First-principles data

Compound, Case, Functional, Mean separation of the defect's boron atom from 2 neighbouring oxygen atoms [Å], net integrated spin magnetization [μB]
monoclinic HfO2, "B_i center, C1-symmetric defect with net charge +1", r²SCAN, 1.418, 0